First-principles data

Formula & Space group & System & Functional & Remark & Result \\
\hline
zircon (ZrSiO4) & - & migration of the Mg interstitial, path: the lowest for long-range travel along one line, charge +2 & r²SCAN & not checked against measurements & activation energy for migration under hydrostatic strain, volume change -1.5% 0.355 eV; activation energy for migration under hydrostatic strain, volume change +1.5% 0.294 eV; Em at -2% biaxial (001) in-plane strain 0.437 eV; Em at +2% biaxial (001) in-plane strain 0.222 eV; migration energy at -1% strain under uniaxial stress along [100], most favorable orientation 0.392 eV; migration energy at +1% strain under uniaxial stress along [100], most favorable orientation 0.340 eV \\
HfO2 (amorphous, initially bare) after HBr adsorption to a surface coverage of 0.8 per square nanometer & - & 1.20 nm² cell & rev-vdW-DF2//r2SCAN+rVV10 & one patch of a glass that a learned potential made & surface-modification-induced change in vacuum level relative to the electrostatic potential at the slab center 0.10 eV \\
AlH2(N(CH3)2) on Al3Ta(110), Al termination & - & - & RPBE//rev-vdW-DF2 & the same calculation in rev-vdW-DF2 missed its lab check on binding energies & harmonic Gibbs free energy of adsorption at 10 Pa and 200 °C -0.15 eV; harmonic Gibbs free energy of adsorption at 10 Pa and 300 °C 0.13 eV; harmonic Gibbs free energy of adsorption at 10 Pa and 400 °C 0.41 eV \\
amorphous multicomponent oxide with In, Ga and Zn cations in a mole ratio of 1:3:2 & - & Ga atom (with a share of the trapped electrons; neighbours O at 1.85, 2.01 and 2.08 Å; nearest metal Zn at 2.57 Å; 1.59 Å from the defect) at an O vacancy holding one H (charge -1; as H on metal; the missing O was bonded to 1 In, 1 Ga and 1 Zn; nearest metals Zn at 1.5 Å, Ga at 1.6 Å, In at 2.4 Å, Ga at 3.1 Å and Zn at 3.3 Å) & r²SCAN & not checked against measurements; a learned potential made the glass; the structure isn't a minimum in HSE06; metals trap two of the electrons, and in HSE06 such forms are almost never as stable as charge +1; without the cell's charged background, about 0.2 eV higher per unit of positive charge; with the core hole its sign may differ & initial-state Ga 1s core-level binding energy shift relative to the Ga average in the defect-free film 0.06 eV; initial-state gallium 1s core-electron binding energy minus that of the same atom without the defect -0.13 eV \\
non-crystalline In-Zn oxide of metal composition In:Zn = 1:1 & - & O atom (neighbours Zn at 1.97 Å (which has 3 O), In at 2.12 Å (5 O), In at 2.23 Å (5 O), In at 2.27 Å (6 O); 2.7 Å from the defect) at an O vacancy (charge +2; the missing O was bonded to 2 In and 2 Zn; nearest metals Zn at 2.3 Å, In at 2.5 Å, In at 2.7 Å, Zn at 3.1 Å and Zn at 3.2 Å) & r2SCAN with half a core hole & such values missed their lab check; a learned potential made the glass & O K-edge onset energy relative to that of the same atom in the defect-free cell -0.14 eV; change in oxygen K-edge X-ray absorption centroid energy from that of the same atom without the defect -0.06 eV \\
gaseous ZrFCl3⁺ & - & doublet, cation of: trichlorofluorozirconium & ωB97X-D3(BJ) & - & Zr–F separation 1.848 Å; min. Zr-Cl distance (centre to ligand) 2.262 Å; maximum Zr–Cl distance (central atom to ligand) 2.403 Å; smallest Cl–Zr–Cl bond angle 67 degrees; largest chlorine–zirconium–chlorine bond angle 116 degrees; narrowest Cl–Zr–F angle 115 degrees \\
bare α-MoO3(010) & - & ligand transfer O* + Hacac → O-H* + acac*, which hands acac to a top Mo atom (originally bonded to 6 O), 1.29 nm² cell & r2SCAN+rVV10 & not checked against measurements; the slab may be too thin & intrinsic activation energy (relative to the adsorbed reactant) 0.99 eV; apparent activation barrier relative to the separated reactants 0.58 eV; reverse reaction barrier 0.58 eV; overall energy barrier (largest energy rise from any state to any later state) 0.99 eV \\
SiO2 on (001) silicon (model 3) & - & O atom (bonded to 2 Si at 1.62 to 1.65 Å with an angle of 132°; 3.1 Å from the defect's centre; 1.5 Å into the amorphous SiO2 from the interface) at a Si dangling bond (backed by three Si, a centre of the Pb family) (charge 0; spin moment 1 μB; 0.9 Å into the Si from the interface) in a stack & r2SCAN ΔSCF on HSE06 geometries & atoms' shifts narrowly missed their lab check; one small model of the interface; the mean of any spin-split line & EB − ⟨EB⟩ for O 1s (average taken inside the amorphous SiO2 without the defect) -0.86 eV \\
a-SiCN:H (39 at.% H, Si36N22C28H54) & - & reaction Si-N + H2O → Si-OH + H-N of one molecule with one Si-N bond, at one 1.75 Å bond picked for a low transition state, with the attacked Si bonded to 1 H and 3 N, and the leaving N to 3 Si at angles of 113° and 122° to the bond & rev-vdW-DF2 on r2SCAN+rVV10 geometries & not checked against measurements; the glass is a bond-switching model & E(pre-reaction complex) − E(empty glass) − E(free molecule) -0.34 eV \\
polar Pca2₁ Hf0.5Zr0.5O2 containing Ba on 3.12% of cation sites together with compensating O-site vacancies on 1.56% of O sites & - & (111) film at +3% biaxial strain, one quasi-random Zr16Hf15BaO63 cell, single domain, axis 1 the long one and 3 along the polarization as counted from fluorite & r2SCAN+rVV10 & not checked against measurements & elastic stiffness coefficient c44 (Voigt notation) 75 GPa; elastic stiffness coefficient c55 (Voigt notation) 45 GPa; elastic stiffness coefficient c66 (Voigt notation) 86 GPa \\
gas-phase dissociative ionization e⁻ + Ir(acac)(C2H4) → Ir(acac) + C2H4⁺ + 2 e⁻ & - & acac: acetylacetonato & PBE0-D3(BJ)//ωB97X-D3(BJ) & not checked against measurements & thermodynamic energy threshold E_thr at 0 K 12.80 eV \\
Σ31 (7-32)[11-2] symmetric tilt grain boundary in bcc W & - & - & r²SCAN & this method missed its lab check & GBE 2.718 J m⁻²; area-normalised excess volume 0.31 Å \\
cleavage of hydrogen from surface-bound CH3NHCH2CH2N(CH3)CH3, with CH3N(CH3)CH2CH2NCH3 and H both staying adsorbed, on CoSi2(111) terminated by silicon & - & - & r2SCAN+rVV10//rev-vdW-DF2 & not checked against measurements & reaction energy E_rxn, non-interacting separate adsorbates -0.33 eV \\
a regular Zn-O bond near the interface of amorphous HfO2 on amorphous InGaZn4O7 & - & 0.2 Å into the amorphous HfO2 from interface 1, total charge 0, reaction: Zn-O + H2 → Zn-H + H-O & r2SCAN + harmonic transition-state theory & one path at one site in one model; an end point may not be fully relaxed; only H's modes are counted; no tunnelling; not checked against measurements & KIE (kH/kD) of the reverse reaction at 125 °C 2.3; KIE (kH/kD) of the reverse reaction at 400 °C 1.8 \\
NiSi & Pnma & migration of the Cl interstitial, at rest Cl takes a site of Si and pushes that atom out & r2SCAN+rVV10 on rescaled r2SCAN geometries & not checked against measurements; the small cell strains the interstitial, raising its energy; the small cell strains the saddle, raising its energy; an unconverged hop may be higher; a lower path may have been missed; reaching this path from the most stable site may cost more & migration energy Em along [100] excluding zero-point energy 1.65 eV; ZPE-corrected migration barrier in the [100] direction (ZPE from r2SCAN) 1.67 eV \\
single gas-phase pair of neutral Nb and I atoms & - & lowest electronic state found, spin-unrestricted & scalar-relativistic r2SCAN & - & spin-squared expectation value ⟨S²⟩ at 0.35 Å 2.01; spin-squared expectation value ⟨S²⟩ at 0.4 Å 2.01; spin-squared expectation value ⟨S²⟩ at 0.45 Å 2.04; spin-squared expectation value ⟨S²⟩ at 0.5 Å 12.02; spin-squared expectation value ⟨S²⟩ at 0.6 Å 1.03; spin-squared expectation value ⟨S²⟩ at 0.7 Å 0.00 \\
clean (0001) surface of cobalt & - & etch step HF(g) → F (on 3 Co) + H (on 3 Co) (HF breaking its H-F bond), 0.84 nm² cell & RPBE//r2SCAN+rVV10 & not checked against measurements & adsorption energy E_ads prior to reaction, with negative values for exothermic adsorption 0.09 eV; reaction energy from the separated reactants to the product -0.41 eV \\
adsorbate-free Rh(111) & - & N atom (in C4H12N2Si; bonded to 2 C and Si) of reacted SiH2(NMe2)2 (split into C4H12N2Si (on Rh) and 2 × H (on Rh)), coverage 1.01 per nm² & r2SCAN ΔSCF on r2SCAN+rVV10 geometries & its lab check passed, but had no case like this; other products may be lower & nitrogen 1s electron binding energy below the Fermi level after calibration against a single experimental peak 398.37 eV \\
2D Ga2S3 monolayer of the α-In2Se3 structure type & - & in a form with sixfold metals and the middle anion moved along a lattice vector, on its own relaxed lattice & PBEsol & not checked against measurements & energy measured from that of the polar configuration 126.02 meV per 5-atom cell \\
substitution of H2NSO3⁻ for H2O in aqueous [Al(H2O)6]³⁺ to form [Al(H2NSO3)(H2O)5]²⁺ & - & ligand, in any protonation state: sulfamate & DLPNO-CCSD(T)/CBS//B3LYP-D4 plus ωB97M-V/SMD solvation with no outer waters & the same calculation in ωB97M-V/SMD missed its lab check; the method's mean absolute error on like measurements is 9.5 log units & log10 of the stability constant at 25 °C 3.9 \\
bare Ru(0001) & - & reaction Hhfac → hfac* + H* (by O-H scission; Hhfac = hexafluoroacetylacetone (enol)), 1.01 nm² cell & rev-vdW-DF2//r2SCAN+rVV10 & not checked against measurements & adsorbed-product state energy with respect to the isolated reactants (with annealing of the surface) -2.55 eV \\
SiMe3(NHSiMe3) adsorbed on α-cristobalite SiO2(101) with 4.9 Si-CH3 per nm² & - & coverage 0.61 per nm², intact & ωB97M-V//r2SCAN+rVV10 & not checked against measurements & adsorption energy (negative if bound) -0.56 eV \\
[Ni(SO4)(H2O)5](aq) & - & octahedral, triplet, ligand bound by 1 sulfuryl O; ligand, in any protonation state: sulfate & ωB97M-V/SMD//B3LYP-D4 with no outer waters & - & partial charge on Ni from IAO population analysis 1.40 e; Σq_IAO over the SO4 ligand -1.69 e; average IAO charge per water ligand 0.06 e; max q_IAO(H) 0.434 e; spin population on Ni 1.78 \\
clean Mo(110) vs. amorphous TiO2 with 4.1 OH/nm² & - & initial uptake of MoO2Cl2 after the inhibitor butylphosphonic acid (100 Pa; a layer with a one-molecule gap in each cell wherever it stays), precursor at 10 Pa & transition-state theory on rev-vdW-DF2//r2SCAN+rVV10 (no better than guessing on published processes) & this method missed its lab check on sticking probabilities; first steps on ideal surfaces, not a film's selectivity; one patch of a glass that a learned potential made; this approach missed its lab check on selectivity & log10(R_Mo(110)/R_TiO2) for uptake at 250 °C -2.4 \\
amorphous multicomponent oxide with In, Ga and Zn cations in a mole ratio of 2:1:3 & - & O atom (bonded to 2 In and 2 Zn; 2.65 Å from the defect) at an O vacancy (charge +2; the missing O was bonded to 1 In, 1 Ga and 2 Zn; nearest metals Zn at 2.1 Å, Zn at 2.2 Å, In at 2.4 Å, Ga at 2.5 Å and In at 3.0 Å) & r²SCAN & such values missed their lab check; a learned potential made the glass & C_Q (e²qQ/h) of ¹⁷O 1.14 MHz; quadrupolar asymmetry parameter ηQ 0.75 \\
the gas-phase dissociation OsOF → OsF + O & - & - & ωB97M-V//ωB97X-D3(BJ) & not checked against measurements; includes a large, rough spin-orbit shift & BDE at 0 K 5.89 eV \\
SiHCH3 adsorbed on Si-terminated Mo5Si3(110) & - & - & rev-vdW-DF2 & this method missed its lab check; some starts fell apart, so it may be short-lived & formation energy (gas-phase references: CH4, SiH4, H2) -0.69 eV \\
single gas-phase pair of neutral I and Hg atoms & - & lowest electronic state found, relative to the separate atoms & scalar-relativistic LDA & not checked against measurements & pair interaction energy at an interatomic distance of 1.5 Å 40.31 eV; pair interaction energy at an interatomic distance of 1.6 Å 26.20 eV; pair interaction energy at an interatomic distance of 1.8 Å 10.52 eV; pair interaction energy at an interatomic distance of 2 Å 3.505 eV; pair interaction energy at an interatomic distance of 2.2 Å 0.462 eV; pair interaction energy at an interatomic distance of 2.4 Å -0.737 eV \\
an adatom of Sn on free-standing monolayer 2H-MoTe2 & - & - & r2SCAN+rVV10+SOC & such values missed their lab check & ε(2+/+) − Ev -0.31 eV; Ec − ε(2+/+) 1.34 eV; (+2/+1) transition level referenced to vacuum -5.25 eV; ε(+/0) − Ev 0.34 eV; Ec − ε(+/0) 0.70 eV; (+1/0) transition level referenced to vacuum -4.61 eV \\
AlCl3 on CH3-terminated Si(111), all top-layer Si dangling bonds capped by CH3 & - & coverage 0.87 per nm², intact & RPBE-D3//r2SCAN+rVV10 & not checked against measurements; counts from the monomer, though the vapour can be largely dimers & adsorption energy (negative if bound) -0.50 eV \\
atomic P on the Si-terminated C54-TiSi2(111) surface & - & axes a < b < c, 1.5 P atoms/nm², most stable site & RPBE on rescaled rev-vdW-DF2 geometries & the same calculation in rev-vdW-DF2 missed its lab check on pure metals; the clean surface is partly reconstructed & Ead of P with μ_P = E(PH3) − (3/2) E(H2) (gas-phase molecules, negative if exothermic) -0.51 eV \\
GaS/Ga2S3 heterobilayer with polar α-In2Se3-type Ga2S3 & - & 1×1 on 1×1 cells, the polar layer strained to fit, the polar layer's dipole away from GaS, which lies on its sixfold side & r2SCAN+rVV10 & not checked against measurements & interlayer binding energy Eb 16.07 meV Å⁻²; perpendicular distance between facing atomic planes of neighbouring layers 3.150 Å; electric potential of the vacuum above relative to the vacuum below -1.579 V; sheet density of electrons donated to GaS by the polar layer -0.62 ×10¹² cm⁻² \\